compound & case & theory & remark & log10 of the net rate per site in s⁻¹, ignoring competing reactions (150 °C) & log10 of the net rate per site in s⁻¹, ignoring competing reactions (250 °C) & log10 of the net rate per site in s⁻¹, ignoring competing reactions (350 °C) & log10 of the net rate per site in s⁻¹, ignoring competing reactions (450 °C) \\
\hline
amorphous Ta2O5 with 4.7 OH per nm² & reaction C4H12NOSi* + H2O → C4H13NOSi + OH* at a full inhibitor layer of bis(dimethylamino)dimethylsilane (bound by SiMe2(NMe2)2 + H* → SiC4H12N* + C2H7N; 3.1 per nm²), 1.27 nm² cell, gas at 10 Pa & transition-state theory on rev-vdW-DF2//r2SCAN+rVV10 & r2SCAN+rVV10 missed its lab check on layers' densities and losses; a lower path may exist; one patch of a glass that a learned potential made; the loss may only thin the layer; the products lie above the transition state; the slab has a lower form & -3.5 & -1.6 & -0.6 & 0.1 \\